| formula | space group | system | functional | remark | formation energy E_f [eV] |
|---|---|---|---|---|---|
| Rh3Cu5 | R-3m | neutral antisite rhodium on the copper sublattice (site 2 of 3), 32-atom cell, Cu-rich growth conditions | DFT-HSE06 | doubtful: it includes the strain energy of another functional's geometry | -0.16 |